First-principles data

## V_O + Cl near the interface of a-SiO$_{2}$ on a-InGaZnO$_{4}$ (model 2), in the amorphous InGaZnO$_{4}$, 0.5 Å away from interface 2
r²SCAN results
remark: one site in one model; shallow levels aren't counted; includes a wider rearrangement of the stack
stable charge across the gap of amorphous InGaZnO4: 1 e